Simulation summary

crystal  symmetry  case  functional  remark  Huang Rhys factor (charge +3, from the geometry of charge +2)  effective phonon energy (charge +3, along the +3/+2 configuration coordinate) [meV]  Huang Rhys factor (charge +2, from the geometry of charge +3)  effective phonon energy (charge +2, along the +3/+2 configuration coordinate) [meV]  emission width at 0 K (electron capture at charge +3) [eV]
wurtzite GaN  P63mc, #186  Ga-on-N antisite defect, net spin 1 μB at charge +3 and 2 μB at charge +2, in a metastable form at charge +2  HSE06  one charge is never the lowest (negative U); one vibration describes it poorly; such values missed their lab check  35  21  86  15  0.35